1. triclinic Ga24ReB7N32 (P1, #1): DFT-r2SCAN incompressibility 204 GPa
2. orthorhombic CsY3O5 (Pnma, #62): r2SCAN+rVV10 incompressibility 80 GPa
3. orthorhombic Sc5Hf5Ge6 (Amm2, #38): DFT-r2SCAN incompressibility 115 GPa
4. tetragonal Mg3Ag4 (I4/mmm, #139): DFT-r2SCAN incompressibility 74 GPa
5. rhombohedral Ca2Pd3Au (R-3m, #166): DFT-r2SCAN incompressibility 103 GPa
6. cubic LuScRu2 (Fm-3m, #225): DFT-r2SCAN incompressibility 144 GPa
7. triclinic Nb2Se9 (P-1, #2): r2SCAN+rVV10 incompressibility 21 GPa
8. trigonal YRh3In2 (P-3m1, #164): DFT-r2SCAN incompressibility 150 GPa
9. monoclinic Ge3F8 (P21/c, #14): r2SCAN+rVV10 incompressibility 31 GPa
10. orthorhombic MoCoB (Pnma, #62): DFT-PBEsol incompressibility 333 GPa
11. HfNbSn (Cmce): DFT-r2SCAN incompressibility 135 GPa
12. MnFe3O5 (Cmcm): r2SCAN+U incompressibility 183 GPa